Computed values

We ran r²SCAN+rVV10 on SiF4 adsorbed on bare monoclinic HfO2(-111) (coverage 0.76 per nm², intact) (remark: at best metastable, as a reacted form is lower in r2SCAN+rVV10) and found that its shortest bond from adsorbate F to surface Hf is 2.19 Å, its shortest bond from adsorbate Si to surface O is 1.64 Å and its largest Δr(Si–F) upon adsorption is 0.245 Å.